First-principles data

When TiNb2C (Pmn21) is calculated with MS0 (remark: doubtful: it includes the strain energy of another functional's geometry), the energy of mixing from Nb3C and Ti3C in the Pmmn structure is 4.619 meV/atom.